First-principles data

## CsLiInBi [R3m, No. 160]
r2SCAN results
remark: without LO-TO splitting
highest Γ-point phonon frequency: 324 cm-1

## TaTiRh<sub>2</sub> [P4/mmm, No. 123]
LDA results
electronic density of states near the Fermi level (within about 0.2 eV): 1.072 states/eV per atom
average electron speed at the Fermi level: 4.311 10⁵ m/s